At the rev-vdW-DF2//r2SCAN+rVV10 level, the reaction O-HfCl3* + H2O + H2O → O-HfCl2(OH)* + HCl + H2O (co-reactant's ligand exchange; following O-H* + HfCl4 → O-HfCl3* + HCl; the grafted Hf is bonded to one O and one OH of the surface) on low-cristobalite SiO2(101) with 4.9 single silanol groups per square nanometre (1.63 nm² slab cell) (remark: not checked against measurements) shows a pre-reaction co-adsorption energy of both molecules, negative for binding of -1.72 eV, a net reaction energy including product desorption, from separated reactants to separated products of 0.21 eV, an energy of the adsorbed products relative to the separated reactants, before desorption of -0.58 eV and an energy cost of releasing both volatile products from the surface into the gas phase of 0.79 eV. According to HSE06-D3(BJ)//r2SCAN+rVV10 with a CCSD(T) cluster correction, the etch step (*N)2(*NH)SiCl + HF(g) + HF(g) → (*N)2(*NH)SiF + HCl(g) + HF(g) (HF replacing Cl, with a second HF as the proton's relay) on β-Si3N4(0001) surface with 6.0 Cl atoms and 6.0 NH groups per nm² (periodic slab with a lateral area of 1.50 nm²) (remark: not checked against measurements) has an E_coads (both molecules before reaction, negative when bound) of -0.48 eV, a reaction energy ΔE_r (free reactants → free products) of -0.57 eV, a reaction energy before product desorption (relative to isolated reactants) of -0.97 eV and an energy cost of releasing both volatile products from the surface into the gas phase of 0.41 eV. According to HSE06-D3(BJ)//r2SCAN+rVV10, the etch step (*Si)SiF3 + HF(g) + HF(g) → *SiH + HF(g) + SiF4(g) (HF breaking the last Si-Si back bond, with a second HF as the proton's relay; once the site has reacted with 2 HF) on Si(100)-(2×1), with one H on each dimer atom (1.18 nm² cell) (remark: not checked against measurements) has an E_coads of both molecules before reaction (negative if bound) of -0.62 eV, a reaction energy ΔE = E(separated products) − E(separated reactants) of -1.29 eV, a ΔE from separated reactants to adsorbed products, prior to desorption of -1.77 eV and a total desorption energy of both volatile products of 0.49 eV. According to RPBE//r2SCAN+rVV10, the etch step (*Ge)2(*SiH)GeF + HF(g) + H2O(g) → (*Ge)(*SiH)GeF2 + *GeH + H2O(g) (HF breaking the Ge-Ge back bond, with H2O as the proton's relay) on Si0.5Ge0.5(100) 2×1 with a single H bonded to each dimer atom (lateral cell area of 1.22 nm²) (remark: not checked against measurements; one random arrangement of the alloy) has an E_coads of both molecules before reaction (negative if bound) of -0.42 eV, a reaction energy ΔE = E(separated products) − E(separated reactants) of 0.35 eV, a ΔE from separated reactants to adsorbed products, prior to desorption of 0.35 eV and an energy of the desorbed gaseous product relative to its adsorbed state of 0.00 eV. According to RPBE//r2SCAN+rVV10, the etch step *Hf + *OH + HF(g) + H2O(g) → *Hf-F + H2O(g) + H2O(g) (HF turning OH into H2O, with H2O as the proton's relay) on aminated monoclinic HfO2(001) with bridging NH2 and OH densities of 3.8 and 3.8 nm⁻² (lateral cell area of 1.06 nm²) (remark: not checked against measurements; the surface is metastable, as it has a lower form) has an E_coads of both molecules before reaction (negative if bound) of -0.22 eV. At the HSE06-D3(BJ)//r2SCAN+rVV10 level, the etch step (*Ge)(*GeH)GeF2 + HF(g) + H2O(g) → (*Ge)GeF3 + *GeH2 + H2O(g) (HF breaking the Ge-Ge chain bond, with H2O as the proton's relay; once the site has reacted with 1 HF) on H-terminated Ge(110) (one H per surface Ge atom) (periodic slab with a lateral area of 1.36 nm²) (remark: not checked against measurements) shows an E_coads (both molecules before reaction, negative when bound) of -0.88 eV, a reaction energy ΔE_r (free reactants → free products) of 0.20 eV, a reaction energy before product desorption (relative to isolated reactants) of -0.05 eV and an energy required to desorb the volatile reaction product of 0.25 eV. At the r2SCAN+rVV10 level, the etch step *Al + *NH2 + HF(g) + H2O(g) → *Al-F + H2O(g) + NH3(g) (HF turning NH2 into NH3, with H2O as the proton's relay) on (0001) surface of AlN with 3/4 of the first-layer aluminum atoms bonded to NH2 and 1/4 to NH3 (periodic slab with a lateral area of 1.00 nm²) (remark: not checked against measurements; the polar slab has an unscreened field) shows an E_coads (both molecules before reaction, negative when bound) of -1.13 eV, a reaction energy ΔE_r (free reactants → free products) of -1.71 eV and a reaction energy before product desorption (relative to isolated reactants) of 0.14 eV. At the r2SCAN+rVV10 level, the etch step *AlCl + *O + HF(g) + HF(g) → *AlCl-F + *O-H + HF(g) (HF splitting its H-F bond over AlCl and O, with a second HF as the proton's relay) on surface-chlorinated α-Al2O3(0001) with terminal Cl and bridging OH coverages of 5.1 and 5.1 nm⁻², respectively (periodic slab with a lateral area of 1.37 nm²) (remark: not checked against measurements) shows an E_coads (both molecules before reaction, negative when bound) of -0.98 eV, a reaction energy ΔE_r (free reactants → free products) of -0.63 eV, a reaction energy from separated reactants to separated products at the most favorable site found of -0.75 eV, a reaction energy before product desorption (relative to isolated reactants) of -1.20 eV and an energy required to desorb the volatile reaction product of 0.57 eV.